Calculated properties

cation-codoped polar orthorhombic Hf0.5Zr0.5O2 containing Si (3.12% of cation sites) and Ce (3.12% of cation sites) (no applied stress, random alloy modelled by one Hf15Zr15SiCeO64 SQS, single-domain, axis convention: 1 the longest axis, 3 parallel to P on the fluorite-referenced branch) was studied in DFT-LDA (remark: not checked against measurements), where its piezoelectric tensor element e33 equals -1.54 C/m², its piezoelectric tensor element e31 equals -1.11 C/m², its piezoelectric tensor element e32 equals -1.51 C/m², its piezoelectric tensor element e15 equals -0.08 C/m² and its piezoelectric tensor element e24 equals 0.79 C/m².

Within RPBE on rescaled r2SCAN geometries, the chlorine interstitial in hexagonal ZrB2 (zirconium diboride) (No. 191) (Cl absorbed from Cl2 gas into its preferred site, coordinated to 2 B) (remark: not checked against measurements) is found to have an E_sol (no ZPE) of 11.09 eV and an energy of solution corrected for zero-point vibrations using r2SCAN frequencies of 11.17 eV.